First-principles data

orthorhombic ScIn2AlN4 (Cmmm, no. 65) / DD-RSH-CAM / calculated band gap Eg: 2.1 eV
YAuC2 (Amm2) / r2SCAN meta-GGA / crystal density: 8.709 g cm⁻³ / average nearest-neighbor distance: 1.883 angstrom / lattice parameter along the a axis: 3.549 angstrom / unit-cell parameter b: 4.595 angstrom / lattice parameter c: 7.246 angstrom / average Au-site bond length (4 nearest neighbors): 2.231 angstrom
HfO2 (P42/nmc) / r2SCAN meta-GGA / lattice thermal conductivity at 300 K, averaged over x, y and z: 4.140 W/(m·K) / κL perpendicular to c at 300 K: 4.374 W/(m·K) / lattice contribution to the c-axis thermal conductivity at 300 K: 3.672 W/(m·K) / mean κ_lat of the monoisotopic crystal at T = 300 K: 4.144 W/(m·K); vs expt.: HfO2 (phase not stated): thermal conductivity = 1.73 W/(m K) (ceramic), thermal conductivity = 1.73 W/(m K) (ceramic, density 9.0 g/cm3), thermal conductivity = 1.14 W/(m K) (298 to 698 K)
Fe2Co3Sn (P-3m1) / rSCAN / magnetization M: 1.8 μB per atom
RbCdF2Br (P4mm) / r2SCAN meta-GGA / direction-averaged optical dielectric constant: 2.509 / orientationally averaged refractive index in the long-wavelength limit: 1.584 / signed birefringence (nε − nω): 0.065
tetragonal AlBN2 (P-4m2, no. 115), at 7.5 gigapascals / PET-OMat-S (machine-learned potential) / lattice thermal conductivity at 300 K, averaged over x, y and z: 142.7 W/(m·K) / κL perpendicular to c at 300 K: 162.8 W/(m·K) / lattice contribution to the c-axis thermal conductivity at 300 K: 102.4 W/(m·K) / mean κ_lat of the monoisotopic crystal at T = 300 K: 146.8 W/(m·K)
monoclinic Hf3ZrN4Se2 (Cm, no. 8) / PET-OMat-S (machine-learned potential) / V/N: 15 Å³/atom
RuO2 (P42/mnm), +3.38% shear strain between [100] and [001] / DFT-LDA / D(E) averaged from about 0.2 eV below to about 0.2 eV above EF: 0.583 states/eV per atom / E_strained − E_unstrained: 4.207 meV/atom / shear component of the stress tensor: 3.962 GPa